DFT results

W2NiPt (P4/mmm, tetragonal) was studied in MACE-MPA-0 (machine-learned potential), where its cell volume per atom equals 15 Å3/atom.
Within r²SCAN, Yb2FeH6 (Fm-3m, cubic) is found to have a formation energy of -0.7 eV atom⁻¹.
Within PBEsol, MoReS2Te2 (Imm2, orthorhombic) (+0.8% (001) biaxial strain) is found to have a cell volume per atom of 21 Å3/atom.
Within vdW-DF2, Pt5Zn3 (Cmmm, orthorhombic) is found to have a cell volume per atom of 16 Å3/atom.
ordered GaSe0.625S0.375 (P3m1, trigonal) (P = 1 GPa) was studied in HSE06+D3, where its cell length a equals 3.672 Å, its c-axis length equals 31.41 Å, its ρ_calc equals 4.748 g/cm³, its mean distance to the closest neighbouring atom equals 2.400 Å, its shortest Ga–neighbor distance in the first coordination shell equals 2.350 Å and its longest Ga–X distance (X = first-shell neighbor) equals 2.446 Å.
Within PBEsol, CaIn2SiO6 (Cc) (at 4 GPa) (remark: doubtful) is found to have a reciprocal of the direction-averaged inverse hole effective mass of 2.271 m₀.
W2Pt4CuNi (P4/nmm) was studied in MACE-MPA-0 (machine-learned potential), where its formation energy equals -0.2 eV atom⁻¹.
Within PBEsol, LaLu2NbO7 (Cmcm, orthorhombic) is found to have a theoretical Eg of 2.8 eV.